DFT results

In6PBi4Sb (P3m1) by PBEsol → shear modulus (Hill average) 16.31 GPa, Young's modulus (Hill average) 43.02 GPa, elastic constant C11 62.01 GPa, elastic constant C12 31.27 GPa, elastic constant C13 23.16 GPa, elastic constant C33 77.46 GPa
Sc2TiCo3 (P2/m) by PBEsol+DMFT → largest lasting moment of a d shell in the paramagnet 0.289 μB, largest instantaneous moment of a d shell 1.609 μB, mass enhancement of the quasiparticles 1.490